- product complex of the gas-phase ligand exchange MoO2(acac)2 + Al(CH3)3 → MoO2(acac)(CH3) + Al(acac)(CH3)2, singlet; acac: acetylacetonate: ωB97X-D3(BJ) Al-O bond distance (bond that forms during the reaction) 1.84 angstrom, Mayer bond index of the Al-O bond that the reaction creates 1.37
- reactant complex of the gas-phase ligand exchange Ni(acac)2 + Al(CH3)2Cl → Ni(acac)Cl + Al(acac)(CH3)2, triplet; acac: acetylacetonate: ωB97X-D3(BJ) Al-O bond distance (bond that forms during the reaction) 1.86 angstrom, Mayer bond index of the Al-O bond that the reaction creates 0.54
- product complex of the gas-phase ligand exchange Ru(acac)2(CO)2 + Al(CH3)3 → Ru(acac)(CH3)(CO)2 + Al(acac)(CH3)2, singlet; acac: acetylacetonate: ωB97X-D3(BJ) Al-O bond distance (bond that forms during the reaction) 1.87 angstrom, Mayer bond index of the Al-O bond that the reaction creates 1.20